DFT results

According to r2SCAN, Al₃Ta in I4/mmm, no. 139 (D0_22, constant P = −2 GPa, shear in the [010] direction on the (001) plane, other stress components relaxed, stress and strain relative to the hydrostatic reference) (remark: not checked against measurements; in r2SCAN an instability sets in before the peak) has a theoretical shear strength at the first true-stress peak of 18.6 GPa and an engineering shear strain at peak shear stress of 29.7 %.

According to HSE06 on r2SCAN geometries, ordered C-for-P substitution (1 per 8 P sites) in InP in F4̄3m, no. 216 (electrically neutral F4̄3m cell of In₈P₇C, shear loading along [112̄] on (111), fully relaxed apart from the imposed shear) (remark: not checked against measurements; earlier instabilities weren't tested) has a theoretical shear strength estimated at the r2SCAN peak-stress strain of 4.69 GPa.

At the RPBE level, CaO in Fm3̄m, no. 225 ((110)[11̄0] shear loading, all other σij = 0) (remark: the same calculation in r2SCAN missed its lab check; in r2SCAN an instability sets in before the peak) shows a theoretical shear strength at the first true-stress peak of 8.39 GPa.

At the RPBE level, RuSi in Pm3̄m, no. 221 ((112)[111̄] shear loading, all other σij = 0) (remark: the same calculation in r2SCAN missed its lab check; in r2SCAN an instability sets in before the peak) shows a theoretical shear strength at the first true-stress peak of 16.6 GPa.